Simulation summary

compound, symmetry, functional, remark, magnetic moment [μB per atom]
Li7Cr2O6F3, C2/m, r2SCAN+U, -, 0.00
Pt3Sc4, "P4/mmm, No. 123", r²SCAN, the magnetic order is undecided, 0.07
AsLiPt, "F-43m, No. 216", r²SCAN, -, 0.00
F8Sb2Zn, "C2/m, No. 12", HSE06+D3, -, 0.00
As8O11, P-1, r²SCAN, -, 0.00
F2Pb, "P63mc, No. 186", r²SCAN, -, 0.00
ordered Na0.5Li1.5SO4, "P3, No. 143", r²SCAN, -, 0.00
CuNa2P, "Cmcm, No. 63", optB86b-vdW, -, 0.00
chalcopyrite As2MgSi, "I-42d, No. 122", HSE06, -, 0.00
HfGeTe4, Cmc21, rev-vdW-DF2, -, 0.00
B4GeO7, "Pmn21, No. 31", r²SCAN, -, 0.00
Br5Ca4Sb, "Immm, No. 71", r2SCAN+rVV10, -, 0.00
HNaO, "R3m, No. 160", PBE0, -, 0.00
B2GeH2O5, "Cm, No. 8", r²SCAN, -, 0.00
Ge12Pd4Th, "Im-3, No. 204", r²SCAN, -, 0.00
GdH7MnRe, "R3m, No. 160", r²SCAN, -, 0.00
CsGeInTe4, "P2, No. 3", r2SCAN+rVV10, -, 0.00
Al2CuTi, "P4/mmm, No. 123", r²SCAN, -, 0.00
Ba2CaO9Ti3, "Amm2, No. 38", r²SCAN, -, 0.00
H3Zr, "P63/mmc, No. 194", r²SCAN, -, 0.00
BN2NaSr, "Aem2, No. 39", r²SCAN, -, 0.00
NaCl-type INa, -, r²SCAN, -, 0.00
γ′-GaSe, "R-3m, No. 166", r2SCAN+D4, -, 0.00
B2ReRu, "Imm2, No. 44", r²SCAN, -, 0.00